First-principles data

RuAl(110)/O-terminated α-quartz SiO2(0001) coincidence interface with Cu substituted on Al sites, one impurity atom per 1.26 nm², near-coincidence match of 10:6 surface cells, in-plane rotation 0°, misfit accommodated by straining SiO2 1.1% and -1% / RPBE (remark: not checked against measurements; an idealized interface, with no sites tried inside the SiO2; the partner has distorted; the host has moments that may be an artifact; the interface was relaxed in a higher electronic state) / min E_seg vs. substitutional solute in bulk RuAl (E_seg < 0: segregation favored) -0.78 eV
Co on the Al sublattice at the Σ7 (321)[-111] symmetric tilt GB of CsCl-ordered RuAl, one solute per 1.00 nm² of boundary area / DFT-PBEsol (remark: not checked against measurements) / min E_seg vs. substitutional solute in bulk RuAl (E_seg < 0: segregation favored) -0.56 eV